Computed values

TaAs2 (20-1) on top of FeF2 (110) was studied in r2SCAN+rVV10, where its shortest distance across equals 2.21 Å and its interface dipole equals 0.725 eV.

Within HSE06 + SOC, the Al0.125Ga0.875Sb–GaSb heterointerface on a (001) GaSb substrate is found to have an electron barrier from the first layer into the second of -0.0695 eV, a hole barrier from the first layer into the second of -0.0576 eV, a calculated first layer's gap of 0.716 eV and a calculated second layer's gap of 0.589 eV.

Within r2SCAN+rVV10 with HSE06 band edges, the PtP2 (100)/WSe2 (0001) interface is found to have a valence offset (film less substrate) of -0.692 eV and a conduction offset (film less substrate) of -0.351 eV.

the KNbO3 (010)/Mg2Ge (110) interface, lattice match 2 was studied in r2SCAN+rVV10 with HSE06 band edges, where its valence offset (film less substrate) equals -3.54 eV and its conduction offset (film less substrate) equals -0.676 eV.

Within r2SCAN+rVV10 with HSE06 band edges, the Ba2NF (0001)/YOF (0001) interface is found to have a valence offset (film less substrate) of 4.13 eV and a conduction offset (film less substrate) of -0.692 eV.

Xe (111) on top of SrMg2Bi2 (0001) was studied in r2SCAN+rVV10, where its work of separation equals 0.155 J/m², its shortest distance across equals 3.54 Å and its interface dipole equals -0.333 eV.

Within r2SCAN+rVV10 with HSE06 band edges, Fm-3m Cu(111) on P63/mmc BN(0001), fit 2 (remark: this method failed a lab check: a barrier's change between two metals on one substrate) is found to have an electron barrier of 2.92 eV and a hole barrier of 2.60 eV.

a BaAg2 (011)/AgAlSe2 (101) Schottky contact was studied in r2SCAN+rVV10 with HSE06 band edges (remark: this method failed a lab check: a barrier's change between two metals on one substrate), where its electron barrier equals 0.440 eV and its hole barrier equals 1.87 eV.